DFT results

Formula	Space group	System	Functional	Remark	Result
unsupported 6-cation-layer (100) slab cleaved from ferroelectric o-HfO2 (Pca21)	-	polar axis: c, surface substitution: O by NH, 1 per face, cell area: 25 Å²	HSE06 on r2SCAN+rVV10 geometries	not checked against measurements; sensitive to the arrangement of H	magnitude of the vacuum-level step across the film 0.00 eV; ionisation energy change ΔIE from the bare film (bulk band-edge reference, two-face average) -1.12 eV
the gas-phase dissociation Sn(acac)2⁺ → Sn(acac)⁺ + acac	-	acac: acetylacetonato	ωB97M-V//ωB97X-D3(BJ)	not checked against measurements	dissociation energy D_0 1.70 eV
bare Au(111) substrate	-	ordered monolayer of the thiol C7H8S (R-SH → RS* + ½ H2, R = benzyl), 2-molecule cell, 4.58 molecules/nm²	optB88-vdW on rev-vdW-DF2 geometries	not checked against measurements; without the metal adatoms that real thiolates bind; without the herringbone reconstruction	energy of reaction per attached molecule starting from the unfunctionalised substrate and the gas (negative if downhill) -1.13 eV
MoP	P-6m2	free-standing [2-1-10] nanowire (d = 0.83 nm), 12 atoms per unit cell, composition Mo6P6	r2SCAN meta-GGA	this method missed its lab check on elements' work functions; magnetic here, unlike the bulk, perhaps spuriously	work function 4.20 eV
Pt	Fm-3m	Fe_Pt at the (111) intrinsic stacking fault	RPBE on r2SCAN geometries	not checked against measurements	segregation energy at the site closest to the fault plane (negative = bound) 0.011 eV; segregation energy at the lowest-energy site near the fault (negative = bound) -0.028 eV
rutile TiO2 with 1 Mg for Ti and 1 O vacancy in 8 formula units	-	lowest arrangement found, (110) film at 0% biaxial strain, space group Cm, the ideal rutile cell's axes a ≤ b	DFT-LDA	not checked against measurements; for one orientation of the dopants; the cell is polar, so this may be a frozen ferroelectric's response; undoped rutile TiO2 comes out much too soft; includes local shifts around the defects	ionic polarization P_ion (nominal charges) 15.5 μC/cm²
*SiHCH3 → *SiCH3 + *H on the Ni/Si-terminated NiSi(111) facet	-	-	rev-vdW-DF2	this method missed its lab check; the surface itself rearranges; the saddle is mainly another motion than the bond's breaking	ETS − EIS, with the adsorbed reactant as initial state 0.32 eV
free pair of neutral gallium and cadmium atoms	-	lowest potential curve found, separated-atom asymptote set to zero	scalar-relativistic r2SCAN	not checked against measurements	interatomic potential energy U(r) at r = 0.7 Å 689.3 eV; interatomic potential energy U(r) at r = 0.8 Å 425.2 eV; interatomic potential energy U(r) at r = 0.9 Å 269.4 eV; interatomic potential energy U(r) at r = 1 Å 170.6 eV; interatomic potential energy U(r) at r = 1.1 Å 106.7 eV; interatomic potential energy U(r) at r = 1.2 Å 67.31 eV
amorphous In-Zn oxide (In:Zn = 1:5)	-	O atom (bonded to 4 Zn; to 5 Zn without the defect; 2.62 Å from the defect) at an O vacancy holding one H (charge +1; as H on metal; the missing O was bonded to 4 Zn; nearest metals Zn at 2.0 Å, Zn at 2.1 Å, Zn at 2.2 Å, Zn at 2.6 Å and Zn at 3.6 Å)	r2SCAN meta-GGA	such values missed their lab check; a learned potential made the glass; includes a lasting rearrangement of the glass	¹⁷O quadrupolar coupling constant C_Q 3.20 MHz; EFG asymmetry parameter η 0.55
bare (111)-oriented Cu2O surface	-	ordered monolayer of the amine C6H7N (R-NH2 → RNH2*, R = phenyl), 1-molecule cell, 3.23 molecules/nm²	rev-vdW-DF2	not checked against measurements; a non-stoichiometric surface may be more stable; includes a rearrangement of the surface	energy of reaction per attached molecule starting from the unfunctionalised substrate and the gas (negative if downhill) -1.71 eV; monolayer formation energy per unit area from the uncoated surface and the gas (negative if favourable) -5.5 eV/nm²
N2OSi2	Cmc2_1	O_{N} defect, charge -2, spin 1/2, about C1 symmetry, nucleus: Si with 1 O at 1.71 Å and 2 N at 1.78 to 1.82 Å, 2.58 Å from the atom with the most spin	r2SCAN on HSE06 geometries	this charge is never the stable one; the isotropic part lacks core polarization	Si-29 contact hyperfine constant 115 MHz; anisotropic part b of the silicon-29 hyperfine interaction (where A∥ = a + 2b) -17.1 MHz
single Sc atom on freestanding GaS monolayer with one S vacancy in the top S layer	-	where the adatom comes to rest from above, 2D periodic sheet model with 63 atoms	HSE06+rVV10 on r2SCAN+rVV10 geometries	-	E_HOMO − E_vac (atom side) -5.07 eV; LUMO energy relative to the vacuum level on the atom's side -3.66 eV